Al5Ge [Cmmm, no. 65] by r²SCAN (remark: metallic, and in good metals electrons carry most of the heat) → Wiedemann–Franz electronic thermal conductivity at 300 K 120 W/(m·K), B/G ratio 3.75, P-wave velocity V_P 5.71 km s⁻¹, shear-wave speed c_s 2.53 km s⁻¹, average sound velocity 2.86 km s⁻¹, Debye temp. 336 K, minimum lattice thermal conductivity 0.93 W/(m·K)
NaCuThSe3 [Cmcm, no. 63] by r²SCAN+rVV10 → formation energy relative to the convex hull 2 meV per atom, E_coh 4.72 eV/atom, mass density 6.21 g/cc, energy of formation including the spin-orbit interaction -1.434 eV/atom